Simulation summary

Compound & Functional & Remark & Adsorption energy from the free atom (negative if bound) [eV] \\
\hline
isolated Rh adatom on a monolayer of Ru grown pseudomorphically on Rh(111) & GGA-PBEsol & the same calculation in r2SCAN+rVV10 missed its lab check on metal adatoms; the added element's arrangement is assumed & -5.925 \\